formula; system; theory; remark; mean adsorption energy per H atom (H taken from gaseous ½ H2, negative if exothermic) [eV]
layer of atomic H on the Rh(111) surface; 14.2 H atoms per nm²; RPBE on rescaled rev-vdW-DF2 geometries; the same calculation in rev-vdW-DF2 missed its lab check on pure metals; -0.34